Calculated properties

Experimentally, the interface of GaSb with InAs has a valence band offset of 0.51 eV (in size, (100) face, InAs grown on GaSb at about 500 C, optical). Calculations on a GaSb(100)/InAs(100) stack, coincidence cell 3 with r2SCAN+rVV10 with dielectric-dependent hybrid r2SCAN band edges yield a valence offset (film less substrate) of 0.58 eV.
With r2SCAN+rVV10 with HSE06 band edges, we obtain for an InTaO₄(110)/InAs(110) stack a valence offset (film less substrate) of -2.89 eV and a conduction offset (film less substrate) of 2.17 eV.
Calculations on a 4H SiC(11-20)/ZnO(10-10) stack with r2SCAN+rVV10 with HSE06 band edges yield a valence offset (film less substrate) of 1.82 eV and a conduction offset (film less substrate) of 2.44 eV.
With r2SCAN+rVV10 with HSE06 band edges, we obtain for a CaCd₂As₂(0001)/hexagonal MoS₂(0001) stack a valence offset (film less substrate) of 1.05 eV and a conduction offset (film less substrate) of 0.51 eV.
Calculations on Pmn21 Cu2ZnSiS4(010) on P21/m V2O5(001) with r2SCAN+rVV10 with HSE06 band edges yield a valence offset (film less substrate) of 1.88 eV and a conduction offset (film less substrate) of 1.75 eV.
Calculations on a cubic GaN(110)/BP(110) stack with hybrid DFT (HSE06) yield a valence offset (film less substrate) of -2.06 eV.
With r2SCAN+rVV10 with HSE06 band edges, we obtain for an YTaO₄(001)/monoclinic HfZrO₄(10-2) [ferroelectric hafnia (210)] stack a valence offset (film less substrate) of -0.47 eV and a conduction offset (film less substrate) of -0.55 eV.
Experimentally, the interface of InN with AlN has a valence band offset of 1.32 eV (in size, along [0001]) and a conduction band offset of 2.4 eV (in size, (000-1) face, InN on AlN(000-1), photoemission). Calculations on P63mc InN(10-10) on P63mc AlN(10-10) with r2SCAN+rVV10 (remark: this method missed its lab check) yield a valence offset (film less substrate) of 1.02 eV and a conduction offset (film less substrate) of -3.83 eV.